DFT results

orthorhombic gallium(III) telluride (Ga2Te3) (Imm2, #44) by r²SCAN+rVV10 → formation energy -0.37 eV/atom [experimental value: Ga2Te3 (α, F-43m): formation enthalpy = -239 kJ/mol, or -0.495 eV/atom]
tetragonal Th2SnN2 (I4/mmm, #139) by r²SCAN+rVV10 → formation energy -1.57 eV/atom